First-principles data

compound  case  method  remark  NQCC C_Q for ¹⁷O [MHz]
amorphous InGaZnO4 (cooled at 3 K/ps)  O atom (bonded to 2 In, 1 Ga and 1 Zn; 3.87 Å from the defect) at an O vacancy holding one H (charge -1; as H on metal; the missing O was bonded to 1 In, 1 Ga and 2 Zn; nearest metals Zn at 1.6 Å, Zn at 1.9 Å, Ga at 2.2 Å, In at 2.6 Å and Ga at 3.0 Å)  LAK on r2SCAN geometries  such values missed their lab check; a learned potential made the glass; metals trap two of the electrons, and in HSE06 such forms are almost never as stable as charge +1  -2.36